optB88-vdW//rev-vdW-DF2 gives the reaction MoCp2Cl2* → MoCpCl2* + (Cp)* on Mo(110) precovered with 6.8 Cl per nm² (surface cell area 1.75 nm²) (remark: the same calculation in rev-vdW-DF2 missed its lab check on clean surfaces' barriers; an adsorbed state may be short-lived; the path may rise further; only an estimate, as no saddle converged) an activation barrier from the adsorbed reactant of 1.37 eV.